Simulation summary

- Ba4Sm2Cu5NbO14 [P4/mbm, No. 127]: r2SCAN meta-GGA density 6.76 g/cm³, energy above competing phases -2 meV/atom, states at Fermi level 0.08 per eV per atom
- U3Hf5C8 [C2/m, No. 12], (001) slab: RPBE (remark: on (001), next to C and U, at a higher saddle than the lowest, with the bond at 1.24 Å) transition-state energy for splitting N2 in RPBE 0.58 eV
- Zr4Si3As4Te [Pmm2, No. 25]: r2SCAN meta-GGA net magnetic moment 0.00 μB/atom
- Zn2Be3Si5N10 [Pc, No. 7]: r2SCAN meta-GGA shear modulus 155 GPa, Young's modulus 378 GPa